{"compound": "Au2CuF8", "space_group": "P21/c", "system": "197Au Mössbauer effect", "method": "r2SCAN", "QS(Au) [mm/s]": -2.92, "gold electric field gradient (Vzz) [×10²¹ V/m²]": -27.5, "gold electric field gradient (EFG) asymmetry parameter": 0.12}